DFT results

Task: estimate the r2SCAN result for VGeO4 (I-4, No. 82).
Answer: lowest optical phonon at the zone centre (negative if imaginary) 134.6 cm⁻¹

Task: estimate the PBEsol result for Au7Cu (Fmmm).
Answer: lowest optical phonon at the zone centre (negative if imaginary) 41.77 cm⁻¹

Task: estimate the MACE-MPA-0 (machine-learned potential) result for the Ti-Ni compound TiNi5 (Cmmm, No. 65) (-2% [001] uniaxial strain).
Answer: lowest optical phonon at the zone centre (negative if imaginary) 144.9 cm⁻¹

Task: estimate the r2SCAN result for TaInSeCl4 (C2, No. 5).
Answer: lowest optical phonon at the zone centre (negative if imaginary) 24.14 cm⁻¹, mean electronic relative permittivity 4.495 and long-wavelength refractive index (mean over directions) 2.120

Q: What does r2SCAN give for Sc2Zr2CoNiZn2 (I4mm, No. 107)?
A: The lowest optical phonon at the zone centre (negative if imaginary) is 70.68 cm⁻¹.

Task: estimate the WC result for the Pd-In compound Pd3In (Pm-3m, No. 221) (uniaxial strain ∥ [110]: +1.6%, transverse dimensions constant).
Answer: lowest optical phonon at the zone centre (negative if imaginary) 116.6 cm⁻¹

Task: estimate the PBEsol result for the Mn-Pb compound Mn3Pb (Pm-3m, No. 221) (remark: not the ground state).
Answer: lowest optical phonon at the zone centre (negative if imaginary) 129.0 cm⁻¹

Q: What does PET-OMAD-S+D3(BJ) (machine-learned potential) give for GeSi4C5 (I-4, No. 82)?
A: The lowest optical phonon at the zone centre (negative if imaginary) is 274.9 cm⁻¹, the mean lattice thermal conductivity at 300 K is 165.9 W/(m K), the lattice thermal conductivity across the c axis at 300 K is 168.8 W/(m K), the lattice thermal conductivity along the c axis at 300 K is 160.1 W/(m K) and the mean lattice thermal conductivity at 300 K with a single isotope of each element is 212.7 W/(m K).

Q: What does r2SCAN give for the Ni-Cu-In compound NiCu2In4 (R-3m, No. 166)?
A: The lowest optical phonon at the zone centre (negative if imaginary) is 75.10 cm⁻¹.

Task: estimate the BEEF-vdW result for CdI2-type silicon disulfide (P-3m1, No. 164) (-0.5% [11-20] uniaxial strain).
Answer: lowest optical phonon at the zone centre (negative if imaginary) 225.4 cm⁻¹

Q: What does HSE06 give for CdSe (P42/mnm) (+3.6% shear strain between [110] and [001])?
A: The lowest optical phonon at the zone centre (negative if imaginary) is 17.48 cm⁻¹.

Q: What does PBEsol give for LaSbO3 (R3m, No. 160)?
A: The lowest optical phonon at the zone centre (negative if imaginary) is 106.9 cm⁻¹, the mean electronic relative permittivity is 3.877, the long-wavelength refractive index (mean over directions) is 1.969 and the birefringence (extraordinary less ordinary index) is -0.075.

Q: What does r2SCAN give for BeZn3S2Se2 (Cmm2, No. 35)?
A: The lowest optical phonon at the zone centre (negative if imaginary) is 83.10 cm⁻¹, the mean electronic relative permittivity is 5.744 and the long-wavelength refractive index (mean over directions) is 2.397.

Task: estimate the SevenNet-0 (machine-learned potential) result for the Ta-Ru-Co compound TaRu3Co2 (P-6m2, No. 187).
Answer: lowest optical phonon at the zone centre (negative if imaginary) 32.88 cm⁻¹

Task: estimate the PET-MAD-S 1.6 (machine-learned potential) result for Sr3AsBr3 (Pm-3m).
Answer: lowest optical phonon at the zone centre (negative if imaginary) 31.85 cm⁻¹

Task: estimate the MACE-MPA-0+D3(BJ) (machine-learned potential) result for Sc2SiGeTe6 (R3, No. 146).
Answer: lowest optical phonon at the zone centre (negative if imaginary) 58.83 cm⁻¹

Q: What does GFN1-xTB (tight binding) give for Ga4NAs3 (Amm2, No. 38)?
A: The lowest optical phonon at the zone centre (negative if imaginary) is 45.23 cm⁻¹.

Q: What does PBEsol give for the Ta-V-Mo compound Ta10VMo (C2/m, No. 12)?
A: The lowest optical phonon at the zone centre (negative if imaginary) is 86.35 cm⁻¹.

Task: estimate the Stillinger-Weber (force field) result for Hg2ZnSeTe2 (Imm2, No. 44) (at 4.5 gigapascals).
Answer: lowest optical phonon at the zone centre (negative if imaginary) 46.08 cm⁻¹

Task: estimate the LDA result for calcium mercury chloride (CaHgCl2) (R-3m, No. 166) (remark: doubtful: it relaxed to a cell whose proportions differ from the given one's by over 8%).
Answer: lowest optical phonon at the zone centre (negative if imaginary) 27.62 cm⁻¹

Q: What does r2SCAN give for Ge8SiC (Imm2) (-3.6% biaxial strain in the (001) plane, other dimensions held)?
A: The lowest optical phonon at the zone centre (negative if imaginary) is 59.47 cm⁻¹.

Q: What does PBEsol give for In3Al3NP5 (P3m1, No. 156) (+0.5% [1-100] uniaxial strain)?
A: The lowest optical phonon at the zone centre (negative if imaginary) is 36.90 cm⁻¹.

Task: estimate the r2SCAN result for half-Heusler VCoGe.
Answer: lowest optical phonon at the zone centre (negative if imaginary) 256.6 cm⁻¹, mean lattice thermal conductivity at 300 K 33.08 W/(m K) and mean lattice thermal conductivity at 300 K with a single isotope of each element 35.50 W/(m K)

Task: estimate the HSE06 result for the Mn-In-Ga compound Mn2InGa (P4/mmm, No. 123) (remark: doubtful).
Answer: lowest optical phonon at the zone centre (negative if imaginary) 75.20 cm⁻¹

Q: What does PET-OMAD-S (machine-learned potential) give for CdZn3Se4 (R3m) (-2.4% biaxial strain in the (11-20) plane)?
A: The lowest optical phonon at the zone centre (negative if imaginary) is 30.38 cm⁻¹.

Task: estimate the r2SCAN result for titanium gallium carbide (Ti3GaC) (Cmcm, No. 63).
Answer: lowest optical phonon at the zone centre (negative if imaginary) 138.8 cm⁻¹

Q: What does PBEsol give for cesium sodium cadmium fluoride (Cs2NaCdF6) (Fm-3m, No. 225)?
A: The lowest optical phonon at the zone centre (negative if imaginary) is 67.60 cm⁻¹.

Q: What does MACE-MPA-0 (machine-learned potential) give for SnGe4Si (Imm2) (at 4.5 GPa)?
A: The lowest optical phonon at the zone centre (negative if imaginary) is 68.56 cm⁻¹.

Q: What does PBEsol give for Na2WO2F4 (C2/m, No. 12)?
A: The lowest optical phonon at the zone centre (negative if imaginary) is -110.9 cm⁻¹, the mean electronic relative permittivity is 2.374 and the long-wavelength refractive index (mean over directions) is 1.541.

Task: estimate the WC result for RbMgH2F (P4/mmm, No. 123).
Answer: lowest optical phonon at the zone centre (negative if imaginary) 150.6 cm⁻¹

Q: What does HSE06 give for mercury hafnium titanium nitride (Hg3HfTi2N6) (C2/m, No. 12)?
A: The lowest optical phonon at the zone centre (negative if imaginary) is 42.66 cm⁻¹.

Q: What does r2SCAN give for Al6N2P3As (P3m1)?
A: The lowest optical phonon at the zone centre (negative if imaginary) is 55.48 cm⁻¹.